{"compound": "NaSi2BO6", "space_group": "P43212", "method": "r²SCAN", "magnetization M [μ_B/atom]": 0.00}
{"compound": "AgAlCl4 (silver tetrachloroaluminate)", "space_group": "Pmn21, #31", "method": "r2SCAN+rVV10", "magnetization M [μ_B/atom]": 0.00}
{"compound": "ThSi2", "space_group": "P6/mmm", "method": "r2SCAN+rVV10", "magnetization M [μ_B/atom]": 0.00}
{"compound": "SnCoNb", "space_group": "F-43m, #216", "method": "r²SCAN", "magnetization M [μ_B/atom]": 0.00}
{"compound": "BaLi2SiSe4", "space_group": "I-42m, #121", "method": "r²SCAN", "magnetization M [μ_B/atom]": 0.00}
{"compound": "CsSbI4", "space_group": "Cmcm", "method": "r²SCAN", "magnetization M [μ_B/atom]": 0.00}
{"compound": "GaLuSiO5", "space_group": "Pbam, #55", "method": "r²SCAN", "magnetization M [μ_B/atom]": 0.00}
{"compound": "VRhSi", "space_group": "Pnma", "method": "r²SCAN", "magnetization M [μ_B/atom]": 0.00}
{"compound": "Lu2B2N", "space_group": "R-3m", "method": "r²SCAN", "magnetization M [μ_B/atom]": 0.00}
{"compound": "BN (boron nitride)", "space_group": "Immm, #71", "method": "r2SCAN+rVV10", "magnetization M [μ_B/atom]": 0.00}
{"compound": "BaGe3Se6", "space_group": "P1, #1", "method": "r2SCAN+rVV10", "magnetization M [μ_B/atom]": 0.00}
{"compound": "ZnBaLi7", "space_group": "Pmm2, #25", "method": "GGA-PBEsol", "magnetization M [μ_B/atom]": 0.00}
{"compound": "NbSnS2", "space_group": "P63/mmc, #194", "method": "r2SCAN+rVV10", "magnetization M [μ_B/atom]": 0.00}
{"compound": "NbHoC2", "space_group": "Fd-3m, #227", "method": "r²SCAN", "remark": "4f moments left out", "magnetization M [μ_B/atom]": 0.00}
{"compound": "PdIn4", "space_group": "P4/mcc", "method": "r2SCAN+rVV10", "magnetization M [μ_B/atom]": 0.00}
{"compound": "CsBrF6 (cesium hexafluorobromate)", "space_group": "R-3, #148", "method": "r2SCAN+rVV10", "magnetization M [μ_B/atom]": 0.00}
{"compound": "CdRb4P2", "space_group": "R-3m, #166", "method": "r2SCAN+rVV10", "magnetization M [μ_B/atom]": 0.00}
{"compound": "Ir3Zr5S", "space_group": "P63/mcm, #193", "method": "r²SCAN", "magnetization M [μ_B/atom]": 0.00}
{"compound": "AuRbCl3", "space_group": "C2/m, #12", "method": "optB86b-vdW", "magnetization M [μ_B/atom]": 0.00}
{"compound": "Y2O2Se (yttrium oxyselenide)", "space_group": "I4/mmm, #139", "method": "r²SCAN", "magnetization M [μ_B/atom]": 0.00}
{"compound": "VBa2TlO6", "space_group": "Fm-3m, #225", "method": "r²SCAN", "magnetization M [μ_B/atom]": 0.00}
{"compound": "V2Os", "space_group": "P-3m1", "method": "r²SCAN", "magnetization M [μ_B/atom]": 0.02}
{"compound": "IrYLaI", "space_group": "P-3m1, #164", "method": "r2SCAN+rVV10", "magnetization M [μ_B/atom]": 0.00}
{"compound": "U5K8Cs2O20", "space_group": "C2/m, #12", "method": "r²SCAN", "magnetization M [μ_B/atom]": 0.00}